Calculated properties

At the ωB97M-V//ωB97X-D3(BJ) level, gaseous Ni(vtms)(CO)2 (name: dicarbonyl(vinyltrimethylsilane)nickel) shows a Ni 3d component of the MO emptied upon vertical ionization of 89 %, a Ni 4s component of the MO emptied upon vertical ionization of 6 % and a root-mean-square radius of the orbital emptied on vertical ionisation of 0.9 Å.